Simulation summary

Calculations on dissociative electron attachment to gas-phase RuO<sub>2</sub>I yielding RuO<sub>2</sub>⁻ + I with r2SCAN-D4//ωB97X-D3(BJ) (remark: not checked against measurements) yield a thermodynamic threshold (T = 0 K) of 0.47 eV. Calculations on As at the Al position (As<sub>Al</sub>) in α-aluminum(III) oxide in #167 (charge -2, atom: Al with 6 O at 1.85 to 2.23 Å, 2.7 Å from the defect) with PBEsol ΔSCF on r2SCAN geometries (remark: such values missed their lab check, which had only other elements) yield an Al 2p core-level binding energy shift from the defect-free crystal of -0.76 eV. With ωB97X-D3(BJ), we obtain for the initial complex of Rh(CH<sub>2</sub>CHCH<sub>2</sub>)<sub>3</sub> with AlH<sub>3</sub> on the gas-phase ligand-exchange pathway to RhH(CH<sub>2</sub>CHCH<sub>2</sub>)<sub>2</sub> + AlH<sub>2</sub>(CH<sub>2</sub>CHCH<sub>2</sub>) (singlet) an interatomic distance R(Rh-C) for the bond cleaved during the reaction of 2.17 Å, a Mayer bond order of the Rh–C bond broken in the reaction of 1.76, an interatomic distance R(Al-H) for the bond cleaved during the reaction of 1.61 Å, a Mayer bond order of the Al–H bond broken in the reaction of 0.93, a r_Rh–H (bond formed during the reaction) of 3.46 Å and a Rh-H Mayer bond order (bond formed by the reaction) of 0.00. With LAK ΔSCF on r2SCAN geometries, we obtain for a Ga atom (neighbours O at 1.85, 1.86 and 1.87 Å; H at 1.63 Å; nearest metal In at 3.02 Å; 1.63 Å from the defect) at an O vacancy holding one H (charge +1; as H on metal; the missing O was bonded to 1 In, 1 Ga and 1 Zn; nearest metals Zn at 1.8 Å, Ga at 2.0 Å, In at 2.7 Å, Zn at 3.3 Å and Zn at 3.4 Å) in amorphous indium gallium zinc oxide with an atomic ratio of In:Ga:Zn = 5:1:6 (remark: not checked against measurements; a learned potential made the glass; without the cell's charged background, about 0.2 eV higher per unit of positive charge) a Ga 2p core-level binding energy shift relative to the Ga average in the defect-free film of 0.13 eV. Calculations on RuO4 adsorbed on a full inhibitor layer of butyltrihydroxysilane (bound by Si(nBu)(OH)3 + NH2* → SiC4H11O3* + NH3; 3.4 per nm²) on amorphous Si3N4 with 4.3 NH2 and 4.3 NH per nm² (1.16 nm² cell) with rev-vdW-DF2//r2SCAN+rVV10 (remark: not checked against measurements; one patch of a glass that a learned potential made; the slab has a lower form) yield an E<sub>ads</sub> of the molecule (negative = bound) of -0.32 eV. With transition-state theory on HSE06-D3(BJ)//r2SCAN+rVV10, we obtain for the reaction [C4H10O3Si]H* + Ru(EtCp)2 → [C4H10O3Si]Ru(EtCp)* + EtCpH (Ru(EtCp)2 = bis(ethylcyclopentadienyl)ruthenium) at a full inhibitor layer of butyltrihydroxysilane (bound by Si(nBu)(OH)3 → SiC4H11O3* + H*; 2.8 per nm²), less one molecule per cell, on methylated amorphous SiO<sub>2</sub> with 2.8 × 10¹⁴ Si-CH<sub>3</sub>/cm² and 1.4 × 10¹⁴ OH/cm² (SiOCH model) (1.45 nm² cell, gas at 10 Pa) (remark: not checked against measurements; an unconfirmed saddle; one patch of a glass that a learned potential made; the slab may have a lower form; with estimated vibrations) an Arrhenius activation energy of the reaction from the adsorbed state at 250 °C of 2.01 eV, a log10 of the forward rate constant from the adsorbed state (s⁻¹) at 250 °C of -6.4, a log k<sub>b</sub> (base 10, backward reaction, s⁻¹) at 250 °C of 9.6 and a log10 γ (γ = reaction probability per collision) at 250 °C of -16.9. With PBE0-D3(BJ), we obtain for the gas-phase reaction SrI2 → SrI + I (remark: not checked against measurements) a bond strength as the dissociation enthalpy at T = 298 K of 342.8 kJ mol⁻¹ and a reaction entropy at a temperature of 298 K and a pressure of 1 bar of 114 J/(mol K). Calculations on an O vacancy with added NH near the interface of amorphous SiO2 on amorphous InGaZnO4 (model 2) (6.6 Å into the amorphous InGaZnO4 from interface 1) with HISS (remark: one site in one model; the glass itself may hold the carrier; the passivant doesn't stay bonded at the defect; the same calculation in HSE06 missed its lab check) yield a defect level (+2/+1) above E<sub>V</sub> of a-InGaZnO<sub>4</sub> of 0.91 eV. With HISS, we obtain for Fe at the Hf position (Fe<sub>Hf</sub>) in monoclinic hafnium(IV) oxide (net spin 6 μB at charge +2 and 5 μB at charge +1) (remark: the same atoms are lower as another defect; the spin is unsure; such values missed their lab check) an emission FWHM at 0 K for electron capture in charge state +2 of 0.56 eV. Calculations on H interstitial in an amorphous In-Ga mixed oxide (In:Ga = 1:1 by moles of metal) (180-atom sample no. 8) with HISS (remark: a learned potential made the glass; not checked against measurements) yield a depth of the (+1/-1) level below the conduction band edge with each charge state at its most stable site and only the hydride counted at -1 of -0.78 eV and an energy separation E<sub>C</sub> − E<sub>T</sub> for the +1/-1 transition between the lowest-energy sites of the two charge states of -0.70 eV. Calculations on one impact of a neutral 25 eV Ar atom on clean Ru(0001) (incident along the normal, aimed at a point 0.1 Å from the highest Ru atom, on a line that passes 0.10 Å from Ru at the top and 1.48 Å from Ru 2.0 Å below the top, slab at 0 K, depths below the host's highest atom, negative above it) with r2SCAN molecular dynamics (remark: one trajectory, not a mean) yield a projectile depth at 41.8 fs of -1.85 Å, a projectile depth at 53.3 fs of -2.50 Å, a projectile depth at 64.5 fs of -3.14 Å and a projectile depth at 75.5 fs of -3.77 Å. Calculations on an isolated slab with 8 metal-atom layers built from bulk P21/c ZrO<sub>2</sub> in the (110) orientation (at -3% biaxial strain, bare) with one-shot HSE06 on r2SCAN+rVV10 orbitals and geometries (remark: not checked against measurements; the k-mesh can miss a band edge) yield an electron affinity from the bulk CBM, averaged over both surfaces of 1.29 eV. Calculations on the gas-phase reaction WF6 + SiH3OSiOSiH3 → W(SiF(OSiH3)2)F5 (second reactant: a molecular model of a twofold Si, which is a silylene; surface modeled: silica) with ωB97X-D3(BJ) yield a length of the reacting W–F bond in the first reactant of 1.84 Å, a Mayer bond order of the first reactant's reacting tungsten–fluorine bond of 1.09 and a q<sub>Hirshfeld</sub>(W) in the first reactant of 0.99 e. With DLPNO-CCSD(T)/CBS//B3LYP-D4 plus ωB97M-V/SMD solvation with no outer waters, we obtain for the aqueous equilibrium [TaO(OH)4(H2O)]⁻ + C3H4O4 ⇌ [TaO(C3H2O4)(OH)2(H2O)]⁻ + 2 H2O (ligand, in any protonation state: malonate) (remark: not checked against measurements, and ωB97M-V/SMD's mean absolute error on binding constants is 8.1 log units) a log10 equilibrium constant (25 °C) of 13.1. Calculations on the gas-phase reaction AlH2(iPr) → AlH3 + propene with transition-state theory on CCSD(T)//PBE0-D3(BJ) (remark: not checked against measurements) yield a log10 k∞ (s⁻¹) at 200 °C of -0.7, a log10 k∞ (s⁻¹) at 300 °C of 1.7 and a log10 k∞ (s⁻¹) at 400 °C of 3.3. Calculations on Zr on Al's site paired with one Al vacancy in Al<sub>3</sub>Zr (zirconium trialuminide) in #221 with r2SCAN (remark: not checked against measurements) yield an activation volume for migration of 2.8 Å³, an effective attempt frequency ν* from the Vineyard formula of 3.8 THz and a magnitude of the unstable-mode frequency at the saddle point of 4.2 THz. With r2SCAN-D4//ωB97X-D3(BJ), we obtain for the gas-phase dissociative ionization e⁻ + TiCpMe → TiMe⁺ + Cp + 2 e⁻ (remark: not checked against measurements) a thermodynamic threshold (T = 0 K) of 10.69 eV. With LAK on r2SCAN geometries, we obtain for InGaZnO<sub>4</sub> (R3m) doped with hafnium to 7.7×10²⁰ atoms/cm³ (6.25% of the gallium sites) (crystal with Ga and Zn in separate layers, periodic array of neutral dopants, at the undoped r2SCAN lattice, no spin-orbit coupling) (remark: the same calculation in HSE06 missed its lab check) an E<sub>F</sub> − E<sub>V</sub> of 2.981 eV, a blue shift of the absorption edge of 1.012 eV, an electron optical effective mass of 0.400 m₀ and an unscreened plasma energy ħω_p of 1.63 eV. With r2SCAN, we obtain for a Ga atom (with a share of the trapped electrons; neighbours O at 1.86, 1.89 and 1.90 Å; nearest metal Ga at 2.51 Å; 1.67 Å from the defect) at an O vacancy (charge 0; the missing O was bonded to 1 In, 2 Ga and 1 Zn; nearest metals Ga at 1.7 Å, Ga at 1.7 Å, Zn at 1.8 Å, In at 2.7 Å and Ga at 3.2 Å) in amorphous In-Ga-Zn oxide (In:Ga:Zn = 1:3:6) (remark: a learned potential made the glass) an additional s electron count in the atom's sphere compared with its defect-free value of 0.07. Calculations on the decomposition of adsorbed MoO(NH)Cl<sub>3</sub> to adsorbed MoOCl<sub>3</sub> and NH over the Mo/N-terminated (001) surface of β-Mo<sub>2</sub>N with harmonic transition-state theory on RPBE//rev-vdW-DF2 yield a base-10 logarithm of the forward reaction rate constant in s⁻¹ at 200 °C of 2.3, a base-10 logarithm of the forward reaction rate constant in s⁻¹ at 300 °C of 4.2, a base-10 logarithm of the forward reaction rate constant in s⁻¹ at 400 °C of 5.6 and a lg(k<sub>rev</sub>/s⁻¹) at 300 °C, site-normalised, unit coverages of 0.7. Calculations on AlN (aluminium nitride) in #186 (wurtzite structure, in uniaxial strain normal to (11-20), lateral lattice held) with r2SCAN yield a lowest phonon frequency at 15% tensile strain (small-supercell wavevectors, translational modes excluded, negative if imaginary) of 5.40 THz and a lowest phonon frequency at 21% tensile strain (small-supercell wavevectors, translational modes excluded, negative if imaginary) of 5.00 THz. With HSE06 on r2SCAN+rVV10 geometries, we obtain for polar orthorhombic (Pca21) ZrO2 with Mg on 3.12% of the cation sites and compensating vacancies on 1.56% of the O sites ((001) film at +2% biaxial strain, one quasi-random Zr31MgO63 cell, uniform polarization reversal with oxygen crossing the cation planes, through Pbcm) (remark: not checked against measurements) a transition-state energy for polarization switching, relative to the initial polar state of 172.9 meV per formula unit. With r2SCAN, we obtain for Rh (elemental rhodium) in #225 (in shear on (111) along [1-10], other stresses relaxed) a change in volume when sheared to 1.4% strain of 0.0 %, a change in volume when sheared to 3.5% strain of 0.1 %, a change in volume when sheared to 7% strain of 0.3 %, a change in volume when sheared to 10.5% strain of 0.6 %, a change in volume when sheared to 12.2% strain of 0.8 % and a change in volume when sheared to 14% strain of 1.0 %. With r2SCAN-D4//ωB97X-D3(BJ), we obtain for the exchange reaction CuCl(g) + SiH(CH<sub>3</sub>)<sub>3</sub>(g) → CuH(g) + SiCl(CH<sub>3</sub>)<sub>3</sub>(g) (remark: not checked against measurements; the saddle lies below the separated products) an enthalpy of the singlet transition state relative to the separated reactants at 298 K of -58.7 kJ mol⁻¹. With ωB97M-V//ωB97X-D3(BJ), we obtain for dissociative electron capture by (SiH<sub>3</sub>)<sub>2</sub>O in the gas phase giving SiH<sub>3</sub> + SiH<sub>3</sub>O⁻ (remark: not checked against measurements) a thermodynamic threshold (T = 0 K) of 2.31 eV. Calculations on decomposition of adsorbed COOH to adsorbed CO and adsorbed OH on the Mo(321) surface with r2SCAN+rVV10//rev-vdW-DF2 (remark: the same calculation in rev-vdW-DF2 missed its lab check) yield an activation energy (E<sub>a</sub>) relative to the adsorbed reactant state of 0.50 eV. Calculations on Cl substituting for Sc at the Σ11 (113)[1-10] symmetric tilt grain boundary in L12 Al3Sc (0.9 solute atoms per nm²) with LAK + Landauer transport (remark: the same calculation in r2SCAN missed its lab check on pure metals' clean boundaries; may not be converged) yield a change in specific resistance relative to the clean grain boundary of -0.17 fΩ m², a resistance-area product of 1.60 fΩ m², an average electron reflection coefficient of 47.8 % and an areal Landauer conductance of 0.2979 ×10¹⁵ S/m². With RPBE//r2SCAN+rVV10, we obtain for the reaction BH3(g) → BH2* + H* (dissociative adsorption) at two neighbouring top atoms (bare C and bare C) on otherwise hydrogen-covered 4H-SiC(000-1) (0.98 nm² cell) (remark: not checked against measurements) a ΔE<sub>ads</sub> before reaction (negative if bound) of -1.09 eV and a ΔE<sub>rxn</sub> from the separated reactants to the product of -4.09 eV. Calculations on an oxygen divacancy (V<sub>O</sub>–V<sub>O</sub>) in HfZrO<sub>4</sub> (hafnium zirconate) in #7 (polar orthorhombic phase, Hf and Zr in alternate (001) planes, charge +1, spin 1/2, on the O site with 1 Hf and 2 Zr at a mean 2.11 Å and the O site with 2 Hf and 2 Zr at a mean 2.19 Å, about C1 symmetry, nucleus: O with 2 Hf at 2.06 to 2.11 Å and 1 Zr at 2.11 Å, 3.29 Å from the atom with the most spin) with HSE06 yield a ¹⁷O principal hyperfine coupling constant (smallest in magnitude) of -2.80 MHz, a ¹⁷O A-tensor eigenvalue of intermediate magnitude of -3.04 MHz, a principal component of A(¹⁷O) with the largest absolute value of -14.0 MHz and a core contribution to the ¹⁷O Fermi contact term of 2.83 MHz. With LDA, we obtain for AlN (wurtzite), Zr content 6.25% of cation sites, compensating cation vacancies 2.08% of cation sites ((0001) film at 0% biaxial strain, one quasi-random Al44Zr3N48 cell) (remark: not checked against measurements) a lattice parameter a of 3.134 Å and a c-axis lattice constant of 4.920 Å. Calculations on the protonolysis channel of the gas-phase TiI₄ + HN(CH₃)₂ reaction leading to Ti(N(CH₃)₂)I3 + HI with transition-state theory with Eckart tunneling on ωB97M-V//ωB97X-D3(BJ) (remark: this method missed its lab check on rates) yield a log10(k<sub>∞</sub>/k<sub>coll</sub>) at 100 °C of -8.0, a log10(k<sub>∞</sub>/k<sub>coll</sub>) at 200 °C of -7.2, a log10(k<sub>∞</sub>/k<sub>coll</sub>) at 300 °C of -6.6 and a log10(k<sub>∞</sub>/k<sub>coll</sub>) at 400 °C of -6.2. With harmonic transition-state theory on RPBE//rev-vdW-DF2, we obtain for the reaction Al(C2H5)3* → Al(C2H5)2* + C2H5* on Al-terminated γ-TiAl(110) (remark: it probably has a faster way to split; a reactant or product has no intact minimum; the reactant is unbound in this method, so this means little) a base-10 logarithm of the forward reaction rate constant in s⁻¹ at 200 °C of 12.7, a base-10 logarithm of the forward reaction rate constant in s⁻¹ at 300 °C of 12.7 and a base-10 logarithm of the forward reaction rate constant in s⁻¹ at 400 °C of 12.7.